Simulation summary

r2SCAN meta-GGA predicts that AlIrO4 [Cmmm] has a total magnetic moment per atom of 0.0 μB per atom. r2SCAN meta-GGA gives CdAl2GeAs4 [I-42m] a total magnetic moment per atom of 0.0 μB per atom. r2SCAN meta-GGA gives Nd4Si2O7Se3 [I41/amd] (face: (0 0 1)) a Wulff-shape surface energy Σγ_hkl A_hkl/ΣA_hkl of 0.88 J m⁻², a relative area of the most exposed facet family in the Wulff construction of 75 %, a Wulff shape flatness of 1.43, an elongation of the Wulff shape of 1, a sphericity Ψ of the equilibrium particle shape of 0.89 and a ΔEf (5 nm particle) of -2.966 eV per atom. r2SCAN meta-GGA gives HoNi4As2 [P42/mnm] a ρ of 9.49 g cm⁻³ and a Fermi-level density of states of 0.70 per eV per atom. RPA, on RPBE's structures gives a Mg2VB4(0001) slab [R-3m] (sites: 1) an adsorption energy ΔE_ads of Cl at the random-phase approximation (RPA) level of -1.99 eV, an OH adsorption energy (RPA) of -2.07 eV and a RPA relative adsorption energy Ead(Cl) − Ead(OH) of 0.08 eV. DD-r²SCANH with spin-orbit coupling gives GeSi8C9 [P3m1] a calculated band-gap energy of 3.0 eV. r2SCAN meta-GGA predicts that BaWS4 [I41/a] has an average volume per atom of 29 Å3/atom. r²SCAN+rVV10 gives tellurium [Pnnm] a total magnetic moment per atom of 0.0 μB per atom. HSE06 hybrid DFT gives Li3AlN2 [Ia-3] a calculated band-gap energy of 4.2 eV. As measured, it has a band gap of 4.4 eV (direct). HSE06 hybrid DFT gives RbGa2TiSbO8 [P42/m] a calculated Eg (direct) of 4.03 eV. G0W0 with spin-orbit coupling predicts that Ba3BiO5 [Cm] has a calculated band-gap energy of 3.3 eV. r²SCAN+rVV10 gives the (101) surface of Ca4PrTb3Al4Te16 [P1] a surface energy σ of 0.5 J m⁻². r2SCAN meta-GGA predicts that a CsSrCaLaMg8Al8N16(310) slab [I-4] (remark: may be polar) has a surface energy σ of 1.6 J m⁻². r²SCAN+rVV10 gives vanadium pentoxide [P4/n] a self-trapping energy EST for electrons of 0.07 eV and an energy of the self-trapped electron level below the conduction band edge of 0.71 eV. r2SCAN meta-GGA gives Sc4Zr2Nb4GeC8 [R-3m] an average volume per atom of 13 Å3/atom. r²SCAN0 predicts that Ba7Ca16CdBr48 [Cm] has a formation energy from the elements of -2.4 eV per atom.